Computed values

Task: estimate the r²SCAN+rVV10 result for an N atom (bonded to 2 C and Zr, and to Zn of the surface) of intact adsorbed Zr(NMe2)4 on clean a-InGaZnO₄ slab (adsorbed at a surface density of 0.86 × 10¹⁴ per cm²) (remark: one small patch, and a learned potential made the glass; partly dissociated, with a bond stretched by over 18%).
Answer: N-C bond length (min) 1.46 Å, d_max(N–C) 1.48 Å, d_N-Zr 2.29 Å, d(N–Zn_surf) 2.05 Å and height relative to the topmost heavy atom of the surface before adsorption 0.5 Å

Task: estimate the RPBE//rev-vdW-DF2 result for the dissociation of adsorbed CH₃CHC into adsorbed CH₂CHC and H on Ru(101̄5).
Answer: transition-state energy relative to the adsorbed reactant 0.12 eV